formula; space group; functional; result
Be7C2N2; Fd-3m; HSE06; "computed lowest direct bandgap 2.32 eV; mass per unit volume 2.61 g/cm³; energy relative to competing phases 82 meV atom⁻¹"
Cu3SiH; Pm-3m; PBEsol; formation enthalpy 0.09 eV atom⁻¹
W2Ta2Ba3Rb2O15; P-3m1; HSE06; computed band gap E_g 4.67 eV
Mn2NaTe3; C2/m; r2SCAN+DMFT at 600 K with no U on the anions and a fixed double counting, paramagnetic, at long wavelengths; long-wavelength refractive index from DMFT 3.10